First-principles data

* Cs2CuMnI3Cl3 in Fmm2: LDA+U (remark: doubtful: it includes the strain energy of another functional's geometry) enthalpy of mixing ΔH_mix from the I4/mmm end members Cs2CuMnCl6 and Cs2CuMnI6 18.40 meV per atom
* Cs2CuMnI2Cl4 in Fmmm, No. 69: M06-SX (remark: doubtful: it includes the strain energy of another functional's geometry) enthalpy of mixing ΔH_mix from the I4/mmm end members Cs2CuMnCl6 and Cs2CuMnI6 15.12 meV per atom